formula & symmetry & system & method & E_vac − E_CBM [eV] \\
\hline
alpha-cesium chloride (321) & - & terminated by half a plane of CsCl, with CsCl beneath, from the bulk band edges & r2SCAN+rVV10 & 0.18 \\
gold(III) phosphate (110) & C2/c & terminated by half a plane of Au, with 2 O beneath, from the bulk band edges & r2SCAN meta-GGA & 6.16 \\